DFT results

crystal, space group, system, lab value, theory, remark, result
TiAu2Al, -, "(110) film, about 9 Å thick", -, LDA, -, total magnetic moment per atom 0.22 μB/atom
Ge5Si7, Pm, "As_Ge center (site 1 of 5), 1 in 10", -, GFN1-xTB (tight binding), -, calculated maximum gap around the Fermi energy 0.298 eV; calculated gap between the highest occupied and lowest unoccupied levels 0.000 eV
Sr4Bi2O, P21/m, "H_O center, 1 in 4", -, r2SCAN, -, M_tot per cell 0.926 Bohr magnetons; maximum site-projected spin moment 0.035 Bohr magnetons
MnCoS2, P-4m2, "isolated sheet, 3 layers", -, LDA, -, density of states N(E) averaged over approximately EF ± 0.2 eV 0.669 states/eV per atom
glaserite-type Rb1.5Na0.5RuO4, -, "F_O center (2-fold site), 1 in 24", -, HSE06, doubtful, calculated maximum gap around the Fermi energy 2.204 eV; calculated gap between the highest occupied and lowest unoccupied levels 2.204 eV
(110)-oriented MgScRhPt surface, F-43m, 8.9 Å film, -, r²SCAN+SOC, doubtful: it includes the strain energy of another functional's geometry, E_surf 1.59 J m-2
AlNbO4, I41md, -, -, PBEsol, -, average volume per atom 10.3 Å³ per atom
NpCuPO, P4/nmm, "V_Np^0 center, 32-atom cell", -, r2SCAN, -, density of states N(E) averaged over approximately EF ± 0.4 eV 0.462 states/eV per atom; spin polarization near EF 54.37 %; M_tot per cell 18.81 Bohr magnetons; maximum site-projected spin moment 3.020 Bohr magnetons
RuIrCu2Al8, P422, "V_Ir^0 center, 48-atom cell", -, LDA, -, density of states N(E) averaged over approximately EF ± 0.4 eV 0.421 states/eV per atom
(11-20)-oriented RbBrF2 surface, R-3m, 6.8 Å film, -, HSE12s, -, calculated band-gap energy 4.88 eV
(100)-oriented Y2Pt2Sn surface, P4/mbm, 7.6 Å film, -, r²SCAN+SOC, -, work function 3.39 eV
Fe5Pt4Pd, C2/m, "Pt_Fe^0 center (site 2 of 3), 30-atom cell", -, PBEsol, -, density of states N(E) averaged over approximately EF ± 0.4 eV 0.795 states/eV per atom; spin polarization near EF -33.32 %; M_tot per cell 46.04 Bohr magnetons; maximum site-projected spin moment 2.972 Bohr magnetons
(010)-oriented YScN2 surface, C2/m, 5.0 Å film, -, r2SCAN, -, average nearest-neighbor distance 2.224 angstrom; film thickness measured between the outermost atomic centers 3.333 angstrom; shortest nearest-neighbor distance 2.156 angstrom
A15 Mo3Si, Pm-3n, "Ca substituting for Mo, 1 in 24", -, r2SCAN, -, a 4.907 angstrom; ⟨d⟩ from the doped site to its 14 NNs 2.888 angstrom; relative change in mean atomic volume 1.376 %
Hf2FeIr, P4/mmm, -, -, PBEsol+DMFT, -, highest long-lived on-site d-electron moment in the paramagnetic (PM) phase 0.869 Bohr magnetons; maximum instantaneous local moment of a d shell 1.847 Bohr magnetons
NaAgTl2F6, R3, "Cl_F center (2-fold site), 1 in 18", -, HSE06, -, substitution energy 1.43 eV
Ga6NAs4Sb, Cm, "Ga_i^0 center, 36-atom cell", -, LDA, -, density of states N(E) averaged over approximately EF ± 0.4 eV 0.140 states/eV per atom
BaZnOS, Pca21, -, BaZnOS (orthorhombic): band gap 3.9 eV, PBEsol, -, calculated band-gap energy 1.80 eV
NaTlS3, Cm, "V_Na^0 center, 30-atom cell, from the pure elements", -, r²SCAN+SOC, doubtful: it includes the strain energy of another functional's geometry, E_form 2.63 eV
BaAu2AgGa, I-4m2, -, -, SCAN+rVV10, doubtful: it includes the strain energy of another functional's geometry, formation energy -0.55 eV per atom
Zr3CoBi, P21/m, -, -, PBEsol, -, bulk modulus B0 108 GPa
Co3Ni3Si4, Pmm2, -, -, GAM, -, density of states N(E) averaged over approximately EF ± 0.4 eV 0.711 states/eV per atom; spin polarization near EF -27.97 %; maximum site-projected spin moment 1.235 Bohr magnetons
InGa3Al2As6, Pm, "As_Ga^0 center (site 1 of 3), 48-atom cell", -, TASK, -, calculated maximum gap around the Fermi energy 0.918 eV; calculated gap between the highest occupied and lowest unoccupied levels 0.918 eV
WIr2Rh, Amm2, "Co_Ir center (site 2 of 3), 1 in 16", -, r2SCAN, -, a 4.371 angstrom; b-axis lattice constant 5.474 angstrom; lattice parameter c 9.492 angstrom; ⟨d⟩ from the doped site to its 12 NNs 2.692 angstrom; relative change in mean atomic volume -0.780 %